Task: estimate the r²SCAN+rVV10//rev-vdW-DF2 result for the surface reaction CCCC_ads → CCC_ads + C_ads over Ru(0001) (remark: not checked against measurements).
Answer: reaction energy at infinite separation of the adsorbed species -0.84 eV

Task: estimate the r²SCAN+rVV10 result for the etch step *MoBr2 + *Br → MoBr3(g) (the Mo is an adatom, and takes Br from the terrace) on Mo(110) with 3.6×10¹⁴ Br/cm² on its terrace (1.12 nm² cell) (remark: not checked against measurements; other bonds change too; the open-shell product is less sure).
Answer: ΔE_rxn (to separated products) 6.35 eV, reaction energy of the product desorption step 5.93 eV and energy cost of releasing the gaseous product from its lowest adsorbed form found 6.01 eV